BiSbSTeSe (space group Cm) (-1% biaxial strain in the (100) plane) was studied in B1WC, where its theoretical energy gap equals 0.7 eV.
chalcopyrite AlAgTe2 (+0.8% (110) biaxial strain) was studied in HSE, where its theoretical energy gap equals 2.0 eV. As measured, unstrained AlAgTe2 (I-42d) has a band gap of 2.27 eV.
tetragonal Al2ZrSi (space group I-4m2, #119) was studied in r²SCAN, where its theoretical energy gap equals 0.0 eV.
rutile GeO2 was studied in SOGGA11, where its theoretical energy gap equals 2.2 eV. As measured, it has a band gap of 4.68 eV (rutile).
BaAgPO4 (space group I-4) was studied in PBE0, where its theoretical energy gap equals 4.8 eV.
Within M08-SO, FrNbN2 (space group Fd-3m) is found to have a theoretical energy gap of 4.7 eV.
HgZn3Se2Te2 (space group R3m) was studied in HSE, where its theoretical energy gap equals 0.5 eV.
Within HSE, antiperovskite Mg3NAs (space group Pm-3m) (at 10 GPa) is found to have a theoretical energy gap of 2.3 eV.